DFT results

Experimentally, bulk GaAs0.2Sb0.8 (alloy, F-43m) has a band gap of 0.68 eV (polycrystal, 300 K, optical).
Task: estimate the WC result for an orthorhombic Ga₅AsSb₄(100) slab in Imm2, No. 44 (4.3 Å film).
Answer: computed band gap Eg 1.10 eV